DFT results

Bi2In4S9 (P-3c1), substitutional F on the S site, site 12g at 0.03 0.38 0.92 by HSE06 (remark: further charges may be stable) → transition level ε(+1/-1) measured from the VBM 1.87 eV, transition level ε(+1/-1) measured down from the CBM 0.08 eV
(110)-oriented columbite-type nickel(II) metavanadate surface (Pbcn), O-terminated, with O and NiV beneath by r2SCAN+U → surface energy γ 0.94 J m⁻²
Sb3ScTe6 (R-3m), interstitial H, in the growth that favours it most by r2SCAN+rVV10 with HSE06 band edges → defect formation enthalpy with the Fermi energy at midgap 1.54 eV
w-BN (P63mc), Al on B's site, in the growth that favours it most by r2SCAN with HSE06 band edges → defect formation enthalpy with the Fermi energy at midgap 2.87 eV